Simulation summary

Crystal; Symmetry; System; Functional; Remark; Result
BaMgIn3; I-4m2, no. 119; -; SevenNet-0 (machine-learned potential); -; volume 31 Å³/atom
Al6WO12; R-3; -; DFT-LDA; -; computed smallest direct gap 3.145 eV
YZnSn2; P4/nmm, no. 129; -; r²SCAN; -; volume 23 Å³/atom
Cu2InGaSe2S2; Fmm2, no. 42; uniaxially strained by -1.5% along [010]; SevenNet-0 (machine-learned potential); -; lowest optical phonon at the zone centre (negative if imaginary) 56.43 cm⁻¹
Cs2CuAgPo2; P-4m2, no. 115; -; PBEsol0; doubtful: it includes the strain energy of another functional's geometry; energy of mixing from CsAgPo and CsCuPo in the P4/nmm structure 15.40 meV/atom
Ti3AlN2; P63/mmc; -; SevenNet-l3i5 (machine-learned potential); -; "shear modulus (Hill average) 97.66 GPa; Young's modulus (Hill average) 250.9 GPa; elastic constant C11 334.5 GPa; elastic constant C12 139.5 GPa; elastic constant C13 112.9 GPa; elastic constant C33 346.4 GPa"
CdI2-type hafnium(IV) sulfide; -; P = 8 GPa; r²SCAN+D3(BJ); -; lowest optical phonon at the zone centre (negative if imaginary) 180.6 cm⁻¹
Nb5TaSn2; P-4m2, no. 115; -; DFT-LDA; doubtful: it includes the strain energy of another functional's geometry; energy of formation -0.2 eV/atom